Within RPBE, SiH2 on an otherwise clean Ir(111) surface (coverage 0.98 per nm², reacted: split into SiH (on Ir) and H (on Ir), 1 Si-H bond opened) is found to have a shortest adsorbate–surface Si–Ir distance of 2.33 angstrom.
SiCl2 adsorbed on Si-terminated IrSi(011) (axes b < a < c) was studied in rev-vdW-DF2 (remark: some starts fell apart, so it may be short-lived), where its shortest Si-Ir distance (adsorbate Si, surface Ir) equals 2.33 angstrom and its longest chlorine-silicon bond length in the adsorbate equals 2.10 angstrom.